Computed values

With r²SCAN, we obtain for a (11-20)-oriented Cd3ZnSTe3 surface (space group R3m, #160) (8.8 Å film) an electron affinity of 3.80 eV. Calculations on Zn replacing Ga (Zn_Ga) in Zr4GaGe7 (space group C2, #5) (1 in 4) with MACE-MPA-0 (machine-learned potential) yield a substitution energy of 0.38 eV. Calculations on a (100)-oriented Ti3GaN surface (space group P4/mbm, #127) (8.5 Å film) with HSE06 yield a vacuum work function of 2.55 eV. With MS0, we obtain for a (010)-oriented slab of WPt2 (about 8 Å thick, with Pd for the outermost Pt) a vacuum work function of 4.85 eV. With revTPSS, we obtain for a (001)-oriented PtSbAs surface (space group P2_13, #198) (9.3 Å film) a vacuum work function of 4.91 eV. With PBEsol, we obtain for the (100) surface of TaW5 (space group C2/m) (4.8 Å film) a vacuum work function of 4.27 eV. With HSE06, we obtain for vanadium replacing Ti in MgTi2O5 (space group C2/c, #15) (1 in 12) a substitution energy of 1.83 eV. Calculations on a neutral Pt-on-Se antisite (site 9 of 9) in VPt4SSe9 (space group P3m1) (45-atom cell, from the pure elements) with rMS-RPBEl (remark: doubtful: it includes the strain energy of another functional's geometry) yield a ΔE_f of 0.85 eV. Calculations on a (11-20)-oriented Ba6IrPt surface (space group R-3, #148) (7.6 Å film) with PBEsol yield a vacuum work function of 2.23 eV. Calculations on CaGeSeO6 (space group P312) with r²SCAN+D3(BJ) (remark: doubtful) yield a m_h* (harmonic average over directions) of 5.449 mₑ. With PET-MAD-S 1.6 (machine-learned potential), we obtain for Ru3RhPt2 (space group P3m1, #156) a single-crystal elastic constant C44 of 65.82 GPa, a VRH Poisson's ratio of 0.322, a longitudinal wave velocity of the polycrystalline aggregate of 5.011 km s⁻¹, a transverse wave speed c_T in a polycrystalline solid of 2.570 km s⁻¹ and a Debye temperature derived from elastic moduli of 353.7 K. With HSE06+D3(BJ), we obtain for NbSn3S7Se (space group P3m1, #156) an average DOS within approximately ±0.4 eV of the Fermi level of 0.139 states/eV per atom. With PBEsol, we obtain for CsZnAs (space group P-6m2, #187) a Debye temperature derived from elastic moduli of 219.7 K. With HSE06, we obtain for the (101) surface of Sr2Cu (space group I4/mcm) (12.9 Å film) a calculated E_gap of 0.00 eV. With WC, we obtain for As replacing Si (As_Si) (site 2 of 4) in HfTi4Mo3Si8 (space group Pmm2, #25) (1 in 16) an average DOS within approximately ±0.4 eV of the Fermi level of 0.603 states/eV per atom. Calculations on Mg4PdBi (space group C2/c, #15) with TM yield an average DOS within approximately ±0.4 eV of the Fermi level of 0.350 states/eV per atom. Calculations on a (100)-oriented IrBiS surface (space group Pca2_1, #29) (6.1 Å film) with HSE06 yield a calculated lowest direct band-gap energy E_dir of 0.852 eV. Calculations on the (11-20) surface of Mg2NiSi (space group P63/mmc) (4.1 Å film) with HSE06 yield an average DOS within approximately ±0.2 eV of the Fermi level of 0.336 states/eV per atom. Calculations on Bi substituting for Sn (site 4 of 6) in AuCuInSn3 (space group P3m1) (1 in 18) with HSE12s yield an average DOS within approximately ±0.4 eV of the Fermi level of 0.342 states/eV per atom. Calculations on Ag2GaAl4 (space group R-3m) with SevenNet-0 (machine-learned potential) yield a single-crystal elastic constant C44 of 19.84 GPa, a VRH Poisson's ratio of 0.404, a longitudinal wave velocity of the polycrystalline aggregate of 4.233 km s⁻¹, a transverse wave speed c_T in a polycrystalline solid of 1.702 km s⁻¹ and a Debye temperature derived from elastic moduli of 222.8 K. Calculations on Cl substituting for Se in RbCrSe2 (space group P-3m1) (1 in 18) with PBEsol+DMFT yield a largest screened d-shell local moment in the paramagnetic phase of 3.627 μ_B and a largest instantaneous d-shell magnetic moment of 3.781 μ_B. Calculations on a (11-20)-oriented Cd2Hg2SSe3 surface (space group P3m1, #156) (6.4 Å film) with LDA yield an IP of 6.00 eV. Calculations on Ga2B2As3Sb (space group P1) with OFR2 yield a reflectance R at λ = 589 nm of 39.52 %, a real refractive index (589 nm) of 4.337, a k (589 nm) of 0.450, a real refractive index (193 nm) of 1.240 and a k (193 nm) of 2.791. Calculations on a (110)-oriented MgSn2Sb2 surface (space group Cmc2_1, #36) (9.1 Å film) with PBEsol yield a vacuum work function of 4.00 eV. Calculations on a (11-20)-oriented InGa2BAs4 surface (space group R3m, #160) (7.8 Å film) with r²SCAN yield an E_surf of 0.42 J m-2. Calculations on the (010) surface of MgZnTe2 (space group Pna21) (17.7 Å film) with HSE06 yield a calculated E_gap of 2.98 eV. With HSE06, we obtain for a (101)-oriented Mg2Au3Bi surface (space group P4/mmm, #123) (15.8 Å film) an average DOS within approximately ±0.2 eV of the Fermi level of 0.334 states/eV per atom. With HSE06, we obtain for a (0001)-oriented CdO surface (space group P6_3/m, #176) (3.7 Å film) an IP of 6.75 eV. With HSE06, we obtain for I replacing Se (I_Se) in CdHg3Se4 (space group I-42m, #121) (1 in 16) a calculated HOMO-LUMO energy gap ΔE_HL of 0.000 eV. With PBEsol, we obtain for FrLi2As (space group Pmmn, #59) a Debye temperature derived from elastic moduli of 169.8 K. Calculations on Ge replacing Fe (Ge_Fe) in L12 Ni3Fe (1 in 8) with r²SCAN yield an a-axis lattice constant of 3.517 Å, an avg. dopant–NN distance (12 neighbors) of 2.506 Å and a ΔV_atom/V_atom of 0.296 %. With r²SCAN+rVV10, we obtain for a neutral vacant Pd site (Va_Pd) (site 3 of 5) in CrPd14Te (space group P4/mmm, #123) (32-atom cell) (remark: doubtful) a total spin magnetic moment of the cell of 4.867 μ_B.